DFT results

Crystal & System & Method & Remark & Result \\
\hline
rutile SnO$_2$, clean (110) surface & ordered monolayer of the thiol C7H8S (R-SH → RS* + H*, R = benzyl, H* on a surface anion), surface density 4.66 molecules per nm², 2 in each cell & rev-vdW-DF2 & sensitive to the slab's thickness & average number of bonds to the surface 1 per molecule; average S–Sn bond length (molecule–surface) 2.56 Å \\
bare hexagonal La2O3(0001) & ordered monolayer of C6H6O (R-OH → RO* + H*, R = phenyl, H* on a surface anion), 3.74 molecules per nm², 2 per cell & rev-vdW-DF2 & includes a rearrangement of the surface & average number of bonds to the surface 5 per molecule; average O–La bond length (molecule–surface) 2.70 Å; average C–La bond length (molecule–surface) 3.27 Å \\